Computed values

According to r²SCAN, the (221) facet of Li-Sc-Pt compound LiScPt2 (Fm-3m) has an E_surf of 1.4 J/m2.